Calculated properties

With DFT (PBEsol), we obtain for trigonal Ga2Al4N3P3 (P3m1, trigonal) a bulk modulus B of 115 GPa.
With PET-MAD-S 1.6 (machine-learned potential), we obtain for tetragonal TiPd (P4/nmm, tetragonal) a bulk modulus B of 132 GPa.
Calculations on monoclinic BaSrPb2Te4 (P2/m, monoclinic) with DFT (PBEsol) yield a bulk modulus B of 39 GPa.
With r2SCAN+D3(BJ), we obtain for monoclinic Al2SeS (Cm, monoclinic) a bulk modulus B of 24 GPa.
Calculations on tetragonal AgCuBi (I4/mmm, tetragonal) with DFT (PBEsol) yield a bulk modulus B of 84 GPa.
Calculations on C4Cl3CoO4Si (R3) with r2SCAN+D3(BJ) yield a bulk modulus B of 9 GPa.
Calculations on hexagonal Ag12Al5In (P-62m, hexagonal) with MACE-MPA-0 (machine-learned potential) yield a bulk modulus B of 86 GPa.
Calculations on orthorhombic WMo3TiC5 (Amm2, orthorhombic) with PET-OMat-S (machine-learned potential) yield a bulk modulus B of 316 GPa.
Calculations on Ti2PtS6 (P-3m1) (on the lattice of Hf2PtS6) with rev-vdW-DF2 (remark: doubtful: a control may not isolate what it is meant to, or may not be quite as described) yield a bulk modulus B of 24 GPa.
Calculations on triclinic C12H4N2Se2 (P-1, triclinic) with rVV10 yield a bulk modulus B of 13 GPa.
With PET-OMat-S (machine-learned potential), we obtain for triclinic Mn2Pt3Ni3 (P1, triclinic) (remark: doubtful) a bulk modulus B of 163 GPa.
Calculations on rhombohedral Ga4Te2SeS (R3m, rhombohedral) with rVV10 yield a bulk modulus B of 30 GPa.
With SevenNet-0 (machine-learned potential), we obtain for SrCaIr2O6 (C2/m) a bulk modulus B of 137 GPa.
Calculations on hexagonal Ca3Sb2P (P-62m, hexagonal) with MACE-MPA-0 (machine-learned potential) yield a bulk modulus B of 39 GPa.
Calculations on Ti5Mo6Cu (Immm) with MACE-MPA-0 (machine-learned potential) yield a bulk modulus B of 138 GPa.
With rVV10, we obtain for rhombohedral Sb2Se2Te (R3m, rhombohedral) a bulk modulus B of 38 GPa.
Calculations on orthorhombic Cu2HgGeS2Te2 (Fmm2, orthorhombic) with PET-OMAD-S (machine-learned potential) yield a bulk modulus B of 59 GPa.
Calculations on SrAuIn (Pnma) with SevenNet-l3i5 (machine-learned potential) yield a bulk modulus B of 44 GPa.
Calculations on NiWP2 (P63/mmc) with DFT (r2SCAN) yield a bulk modulus B of 205 GPa.
With PET-OMat-S (machine-learned potential), we obtain for monoclinic Y2CoReCSi2 (Cm, monoclinic) a bulk modulus B of 127 GPa.
With PET-OMat-S (machine-learned potential), we obtain for hexagonal ScFe3B2 (P6/mmm, hexagonal) a bulk modulus B of 203 GPa.
With DFT (PBEsol), we obtain for BaYPt4 (F-43m) a bulk modulus B of 159 GPa.
With DFT (r2SCAN), we obtain for tetragonal Sr3Al (P4/mmm, tetragonal) a bulk modulus B of 18 GPa.
Calculations on monoclinic SrO4 (P2/m, monoclinic) with DFT (PBEsol) yield a bulk modulus B of 42 GPa.